First-principles data

| compound | space group | system | theory | remark | result |
|---|---|---|---|---|---|
| wurtzite GaP | - | hole self-trapping | r²SCAN | no self-trapped carrier was found | trapping energy 0.00 eV |
| Zr4Al3C6 | P63/mmc | paired Al-on-Zr and Zr-on-Al antisites, charge: 0 | r²SCAN | - | formation energy of a pair of neighbouring anti-site defects 3.21 eV |
| Ge | - | N_Ge-N_Ge complex | HSE06 | - | binding energy of the complex (positive if bound) for Fermi level at the valence band maximum 1.55 eV; binding energy of the complex (positive if bound) for Fermi level in the middle of the gap 2.16 eV; binding energy of the complex (positive if bound) for Fermi level at the conduction band minimum 1.42 eV; binding energy of the complex (positive if bound) for neutral defects 2.16 eV |
| ThNF | R-3m | Th_i defect | r2SCAN with HSE06 band edges | further charges may be stable | spectral width of the emission at T = 300 K (e⁻ capture, initial q = +3) 0.42 eV |
| beta-Zn2P2O7 | C2/m | C on O's site, site 2c at 0 0 0.5 | HSE06 | - | transition level ε(2+/1+) measured from the VBM 1.11 eV; transition level ε(2+/1+) measured down from the CBM 4.83 eV; transition level ε(1-/2-) measured from the VBM 3.25 eV; transition level ε(1-/2-) measured down from the CBM 2.68 eV |
| AgCdInS3 | Cm | V_S defect, on the 2a site, fractional coordinates 0.5, 0, 0.25 | DD-RSH-CAM | - | transition level ε(2+/0) measured from the VBM 0.62 eV; transition level ε(2+/0) measured down from the CBM 1.10 eV |
| Cd4TeSeS2 | I-42m | V_Te defect | HSE06 | further charges may be stable | transition level ε(2+/0) measured from the VBM 1.12 eV; transition level ε(2+/0) measured down from the CBM 0.48 eV |
| Na2Zn(OH)4(10-1) surface | P21/c | NaO-terminated, with H beneath | r²SCAN | - | surface energy per unit area 0.4 J/m^2 |
| Mg(NH3)(H5BN)2 | P21/c | - | r2SCAN+rVV10 | - | exfoliation energy per unit area 21.2 meV/Å^2; layer exfoliation energy (ΔE_exf) 21 meV per atom; rigid-layer exfoliation energy 26.2 meV/Å^2; IE (monolayer) 5.35 eV |
| Li5TaO5 | C2/m | O_i defect | HSE06 | - | transition level ε(1-/2-) measured from the VBM 2.46 eV; transition level ε(1-/2-) measured down from the CBM 2.91 eV |
| Pd2In3(01-11) surface | P-3m1 | In-terminated, with Pd beneath | r²SCAN | - | direction-averaged surface stress (tensile positive) 1.1 N/m |
| Ba3Sc2Cr2As2O5 | I4/mmm | V_O^{×} defect, 8g (0, 0.5, 0.08), oxygen-rich growth | r²SCAN | - | energy of formation with atoms fixed at their unrelaxed positions 6.22 eV; net magnetic moment change Δμ 0.0 Bohr magnetons |
| monoclinic HfO2 | P21/c | Y on Hf's site | HSE06 | - | μ_spin(q = 0) 1 Bohr magnetons; μ_spin(q = -1) 0 Bohr magnetons |
| LaNiCuSi2(001) surface | P4/nmm | terminated by half a plane of La, with Si beneath | r²SCAN | - | work function Φ 2.0 eV |
| Fe14GaGe(110) surface | Cmmm | Fe3Ge-terminated, with 4 Fe beneath | r²SCAN | - | work function Φ 4.2 eV |
| Tm2MgGe2(100) surface | P4/mbm | terminated by half a plane of Mg, with Ge beneath | r²SCAN | - | Mg surface-atom displacement along the outward normal, referenced to the slab center -0.05 Å |